Computed values

[DFT (PBEsol)] Sc3SeS2 (space group C2/m): average DOS within approximately ±0.4 eV of the Fermi level = 0.538 states/eV per atom